Al3As4In3Sb2 (P3m1)
functional: r²SCAN
remark: without LO-TO splitting
highest optical phonon frequency at Γ: 368 cm^-1

LiTiNO (P-6m2)
functional: LDA
ΔEf: -2.19 eV atom⁻¹